First-principles data

Calculations on Ga substituting for Ti in TiS2 (space group I41/amd) (1 in 8) with GGA-PBE (remark: doubtful: it includes the strain energy of another functional's geometry) yield a substitution energy E_sub of 3.55 eV.

Calculations on Sb_Ge (site 2 of 3) in ordered Sn0.25Ge0.75 (space group No. 164) (substitution level 1/24) with GGA-PBE (remark: doubtful: it includes the strain energy of another functional's geometry) yield a substitution energy E_sub of 0.32 eV.